First-principles data

formula  space group  case  functional  remark  result
aqueous cleavage of the In-N bond of In(OH)2(H2O)-NHIn(OH)2(H2O) (a cluster model of InN) by H2O2 (keeping its O-O bond)  -  3 further explicit waters, etchant at 1 mol/L, a path on which the metal first binds the new group  ωB97M-V/SMD//B3LYP-D4  this method missed its lab check; the metal has fewer neighbors than in many solids, so may react far more easily than its film; the metal may hold too few waters; ωB97M-V's barriers on metals are below measured ones; forms with a further bridge, which can be much lower, were left out  gas-phase electronic part of the Gibbs energy barrier at 25 °C 79.7 kJ/mol; continuum solvation part of the Gibbs energy barrier at 25 °C -11.0 kJ/mol; zero-point part of the Gibbs energy barrier at 25 °C -0.7 kJ/mol; thermal enthalpy part of the Gibbs energy barrier at 25 °C -0.5 kJ/mol; entropic (-TΔS) part of the Gibbs energy barrier at 25 °C 0.1 kJ/mol
zincblende InAs  -  O_As center, charge +1, no free-carrier scattering, 1e20 defects/cm³  HSE06 (partly with r2SCAN force constants) + T-matrix and Boltzmann transport  the same calculation in r2SCAN missed its lab check on dopants that give free carriers  mean phonon-defect scattering rate from the mass change alone (0.5 THz) 0.014 ns⁻¹; mean phonon-defect scattering rate from the mass change alone (1 THz) 0.28 ns⁻¹; mean phonon-defect scattering rate from the mass change alone (1.5 THz) 2.8 ns⁻¹; mean phonon-defect scattering rate from the mass change alone (2 THz) 8.7 ns⁻¹
clean C54-TiSi₂(001)  -  Cl atom (bonded to Si; Cl-Si 2.05 Å; one of 2 alike) of intact adsorbed Si2Cl6, coverage 0.64 per nm²  r2SCAN on r2SCAN+rVV10 geometries  the thin slab distorts; the surface is metastable, as it has a lower form; partly dissociated, with a bond stretched by over 18%; at best metastable, as a reacted form is lower; a bond of the surface opens; a charge-transfer final state, so the main line may lie higher  Bader charge of Cl (with the core hole, counting its charge) -0.05 e; adsorbate's gain of Bader electrons with the core hole (which overstates the charge transfer) 0.68
clean (0001) surface of ruthenium  -  (cyclopentadienyl)tris(dimethylamido)hafnium adsorbed on a full inhibitor layer of trimethylamine (bound by NMe3 → C3H8N* + ½ H2; 3.2 per nm²), 1.57 nm² cell, gas at 10 Pa  transition-state theory on rev-vdW-DF2//r2SCAN+rVV10  not checked against measurements; with estimated vibrations  log10 of the equilibrium fractional coverage by the intact molecule, ignoring reactions (250 °C) -9.3
gas-phase reaction WF6 + H2 → WHF5 + HF  -  -  PBE0-D3(BJ)  not checked against measurements  reaction enthalpy at 298 K 145.7 kJ/mol; reaction entropy at 298 K and 1 bar 47 J/(mol K)
free-standing (110) slab of tetragonal (P42/nmc) ZrO₂ with 7 cation layers  -  indexed on a 3.6 × 3.6 × 5.2 Å cell, bare  r2SCAN on r2SCAN+rVV10 geometries  not checked against measurements; it may have no barrier to the lower form; only metastable  surface energy (mean of both faces) 1.82 J/m²; energy relative to the bulk monoclinic (P21/c) phase 508.2 meV per cation; magnitude of the difference between its faces' vacuum levels 0.01 eV
baddeleyite-type HfO₂  -  Ba_Hf center, net spin 1 μB at charge +1 and 0 μB at charge 0  DFT-HSE06  -  mass-weighted displacement ΔQ between the charge states (+1/0) 2.99 amu^½ Å; largest displacement of an atom between the charge states (+1/0) 0.31 Å
amorphous Si3N4 with 4.3 NH2 and 4.3 NH per nm²  -  reaction N-H* + SiH2(NEt2)2 → N-SiH2(NEt2)* + HNEt2 (SiH2(NEt2)2 = bis(diethylamino)silane), 2.33 nm² cell, gas at 10 Pa  transition-state theory on r2SCAN+rVV10  this method missed its lab check on sticking probabilities; its edge-sharing tetrahedra may be unusually reactive; one patch of a glass that a learned potential made; the slab has a lower form  log10 of the net rate per site in s⁻¹, ignoring competing reactions (150 °C) -8.7; log10 of the net rate per site in s⁻¹, ignoring competing reactions (250 °C) -7.7; log10 of the net rate per site in s⁻¹, ignoring competing reactions (350 °C) -7.0; log10 of the net rate per site in s⁻¹, ignoring competing reactions (450 °C) -6.4
elementary step HCOOH* → HCOO* + H* on CO-covered Rh(111) with 9.9 preadsorbed CO per nm²  -  1.01 nm² cell  r2SCAN+rVV10//rev-vdW-DF2  the same calculation in rev-vdW-DF2 missed its lab check on clean surfaces' barriers; the barrier may be too high, as the path starts above the reactants' lowest state; the slab's lower magnetic state isn't used  activation barrier from the adsorbed reactant 1.01 eV; reverse activation barrier from the separately adsorbed products 0.87 eV
the gas-phase ion-pair formation e⁻ + HfF4(OH2) → HfF3(OH2)⁺ + F⁻ + e⁻  -  -  PBE0-D3(BJ)//ωB97X-D3(BJ)  not checked against measurements  thermochemical threshold energy at 0 K 9.75 eV
pristine copper (111) substrate  -  reacted ZnCl2 (split into ClZn (on Cu) and Cl (on Cu)), coverage 1.14 per nm²  r2SCAN on r2SCAN+rVV10 geometries  other products may be lower  work function with the adsorbate 5.90 eV
missing O atom near the interface of amorphous Al₂O₃ with amorphous InGa₃Zn₂O₈  -  1.2 Å into the amorphous Al2O3 from interface 1  HISS  one site in one model; a nearby site is lower; a lower state of another sort isn't counted; includes a wider rearrangement of the stack; a lower structure may be missing; the same calculation in HSE06 missed its lab check  transition level above valence band of amorphous InGa3Zn2O8 (+2/0) 3.73 eV
Hf₀.₅Zr₀.₅O₂ in the tetragonal P42/nmc structure with Y replacing 6.25% of the cations, charge-balanced by vacancies on 1.56% of the O sites  -  clamped to the polar phase's (111) plane at +2% biaxial strain, in its own lowest orientation, one quasi-random Hf15Zr15Y2O63 cell  r2SCAN+rVV10  the tetragonal cell is distorted, and is tetragonal only on average  effective coordination number of O 3.3; mean bond length of O 2.147 Å
SiO2 on GaN(1-100)  -  Ga atom (bonded to 1 H at 1.52 Å and 3 N at 1.97 to 1.99 Å; 0.7 Å into the GaN from the interface) in a stack  PBEsol ΔSCF on HSE06 geometries  atoms' shifts narrowly missed their lab check; one small model of the interface  core-level Ga 2p binding-energy shift (relative to the mean line inside the GaN) -0.35 eV; initial-state part of the Ga 2p shift (relative to the mean line inside the GaN) -0.43 eV; final-state (screening) part of the Ga 2p shift (relative to the mean line inside the GaN) 0.08 eV
bare Ru(0001) vs. a-HfO₂ (6.7 OH/nm²)  -  initial uptake of (cyclopentadienyl)trimethoxohafnium with no inhibitor, precursor at 10 Pa  transition-state theory on rev-vdW-DF2//r2SCAN+rVV10 (no better than guessing on published processes)  this method missed its lab check on sticking probabilities; first steps on ideal surfaces, not a film's selectivity; one patch of a glass that a learned potential made; this approach missed its lab check on selectivity; uptake on HfO2 may be too high; uptake on Ru(0001) may be too high  log10 of the uptake rate on Ru(0001) over that on HfO2 (150 °C) 0.0; log10 of the uptake rate on Ru(0001) over that on HfO2 (250 °C) 0.0; log10 of the uptake rate on Ru(0001) over that on HfO2 (350 °C) 0.1
the gas-phase silylation SiH(N(CH3)2)3 + SiH4 → CH3N(CH3)SiH(SiH3)N(CH3)CH3 + HN(CH3)2  -  -  transition-state theory with Eckart tunneling on ωB97M-V//ωB97X-D3(BJ)  not checked against measurements  log10 of the reaction probability per collision (100 °C, high-pressure limit) -30.4; log10 of the reaction probability per collision (200 °C, high-pressure limit) -24.9; log10 of the reaction probability per collision (300 °C, high-pressure limit) -21.2; log10 of the reaction probability per collision (400 °C, high-pressure limit) -18.6
aqueous wet-etch step in which two HF together break the Ga-O bond of the Ga₂O₃ model Ga(OH)₂(H₂O)-OGa(OH)₂(H₂O)  -  3 further explicit waters, etchant at 1 mol/L, its parts already together, a path on which the metal first binds the new group  LC-ωPBE-D3(BJ)/SMD//B3LYP-D4  this method missed its lab check; the change with temperature is unreliable; the metal has fewer neighbors than in many solids, so may react far more easily than its film; the metal may hold too few waters; ωB97M-V's barriers on metals are below measured ones; forms with a further bridge, which can be much lower, were left out  log10 of the Eyring rate per bond in s⁻¹ (80 °C, 1 mol/L of preassociated etchant) 5.6
3C-SiC  -  Ge_Si center, neutral, 1e20 defects/cm³  r2SCAN + T-matrix and Boltzmann transport  this method missed its lab check  mean phonon-defect scattering rate (2 THz) 0.20 ns⁻¹; mean phonon-defect scattering rate (3 THz) 1.4 ns⁻¹; mean phonon-defect scattering rate (4 THz) 7.1 ns⁻¹; mean phonon-defect scattering rate (6 THz) 180 ns⁻¹; mean phonon-defect scattering rate (8 THz) 110 ns⁻¹; mean phonon-defect scattering rate (12 THz) 51 ns⁻¹
GeH⁺ + GeH₃⁻ channel in the electron-impact ion-pair dissociation of gas-phase GeH(GeH₃)  -  -  ωB97M-V//ωB97X-D3(BJ)  not checked against measurements  thermochemical threshold energy at 0 K 8.32 eV
SiFCH₃(a) → SiCH₃(a) + F(a) on NiSi(111)-Ni/Si  -  -  harmonic transition-state theory on r2SCAN+rVV10//rev-vdW-DF2  the same calculation in rev-vdW-DF2 missed its lab check on barriers  log10 of the forward rate constant in s⁻¹ (200 °C) 8.3; log10 of the forward rate constant in s⁻¹ (300 °C) 9.0; log10 of the forward rate constant in s⁻¹ (400 °C) 9.5; log10 of the backward rate constant in s⁻¹ (300 °C, per site at unit coverages) -0.2
Si0.5Ge0.5(100)-(2×1), with one H on each dimer atom  -  reaction Ge2H6 → GeH3* + GeH3* (opening one of the surface's Si-Ge bonds), 1.22 nm² cell  HSE06-D3(BJ)//r2SCAN+rVV10  r2SCAN+rVV10 missed its lab check on barriers; a lower path may exist; one random arrangement of the alloy  activation barrier (from the adsorbed state) 2.53 eV; transition-state energy (relative to the separated reactants) 1.97 eV
clean α-Al₂O₃(0001)  -  C atom (in C6H16NSi; bonded to 3 H and C; one of 4 alike) of reacted SiH3(NiPr2) (split into C6H16NSi (on Al and O) and H (on Al)), coverage 0.73 per nm²  r2SCAN ΔSCF on r2SCAN+rVV10 geometries  not checked against measurements; other products may be lower  core-level C 1s binding-energy shift (relative to C bonded to 3 H and C in gaseous SiH3(NiPr2)) -0.34 eV; initial-state part of the C 1s shift (relative to C bonded to 3 H and C in gaseous SiH3(NiPr2)) 0.55 eV; final-state (screening) part of the C 1s shift (relative to C bonded to 3 H and C in gaseous SiH3(NiPr2)) -0.89 eV
a-In–Ga–Zn–O with cation ratio In:Ga:Zn = 4:2:3  -  In atom (bonded to 5 O; 3.60 Å from the defect) at interstitial H (charge +1; as a hydroxyl; nearest metals Zn at 2.2 Å, Zn at 2.6 Å, In at 2.6 Å, In at 2.7 Å and In at 2.8 Å)  LAK on r2SCAN geometries  such values missed their lab check, which had only other elements; a learned potential made the glass  quadrupole coupling C_Q of ¹¹⁵In -156 MHz
clean (110) surface of tungsten  -  reaction triazole → C2H3N3* (with its ring open; triazole = 1,2,4-triazole), 1.13 nm² cell  r2SCAN+rVV10  not checked against measurements  reaction energy (from the separated reactants to the adsorbed products, with the surface annealed) -5.13 eV
ScAl  #221  V_Al center  r2SCAN + dilute-defect thermodynamics  not checked against measurements  effective formation energy at low temperature (stoichiometric crystal) 0.90 eV
N_Mo in the outermost atomic layer of Mo(110)  -  N relaxes off the site  RPBE on rescaled rev-vdW-DF2 geometries  the same calculation in rev-vdW-DF2 missed its lab check on pure metals; metastable, as the impurity lies lower away from the site  substitution energy (N taken from gaseous NH3 minus 3/2 H2, Mo returned to solid Mo) 0.79 eV; segregation energy (from the like site 4.4 Å deep, negative if this site is favored) -1.89 eV
a-In–Ga–Zn–O with cation ratio In:Ga:Zn = 1:2:1  -  O atom (neighbours Ga at 1.86 Å (which has 5 O), Zn at 1.88 Å (4 O), In at 2.20 Å (5 O); 3.08 Å from the defect) at an O vacancy (charge 0; the missing O was bonded to 3 In; nearest metals In at 1.8 Å, In at 2.0 Å, In at 2.6 Å, Ga at 3.4 Å and Ga at 4.0 Å)  r2SCAN ΔSCF  not checked against measurements; a learned potential made the glass; includes a lasting rearrangement of the glass  core-level O 1s binding-energy shift (relative to its element's mean in the defect-free film) -1.10 eV
monoclinic Ga₂O₃  -  Cᵢ center, charge +2, atom: Ga with 3 O at 1.81 to 1.85 Å and 1 C at 1.96 Å, 2.0 Å from the defect  HSE06 ΔSCF on r2SCAN geometries  such values missed their lab check, which had only other elements  core-level Ga 2p binding-energy shift (relative to the same site in the perfect crystal) 0.70 eV; core-level Ga 2p binding-energy shift (relative to the mean over Ga's sites in the perfect crystal) 0.74 eV
gas-phase electron–ReO₃Cl collision process yielding the ReO₂Cl⁺ fragment ion, a neutral O atom and 2 free electrons  -  -  B2GP-PLYP-D3(BJ)//ωB97X-D3(BJ)  not checked against measurements  thermochemical threshold energy at 0 K 15.88 eV
H-saturated Si(100)-2×1 (two H per dimer, one on each Si)  -  band of the C-H stretch of CH bonded to two C and Hf (5 modes per cell) at the reacting site after the step Si-H* + HfCp(NMe2)3 → Si-Hf(C5H5)(NMe2)2* + HNMe2, 1.2 nm² cell  r2SCAN+rVV10  the product may have lower forms  harmonic wavenumber of the band's lowest mode 3199 cm-1; harmonic wavenumber of the band's highest mode 3230 cm-1
wurtzite GaN co-doped with Zn (8.33% of cation sites) and Si (8.33% of cation sites)  -  (0001) film at -2% biaxial strain, one quasi-random Ga40Zn4Si4N48 cell, single domain  r2SCAN+rVV10  not checked against measurements  elastic constant C11 394 GPa; elastic constant C12 166 GPa; elastic constant C13 109 GPa; elastic constant C33 439 GPa; elastic constant C44 91 GPa
one P solute atom at a top-plane substitutional site of the Ir(211) stepped surface  -  -  RPBE on rescaled rev-vdW-DF2 geometries  the same calculation in rev-vdW-DF2 missed its lab check on pure metals  substitution energy (P taken from gaseous PH3 minus 3/2 H2, Ir returned to solid Ir) -1.44 eV; segregation energy (from the like site 4.6 Å deep, negative if this site is favored) -2.95 eV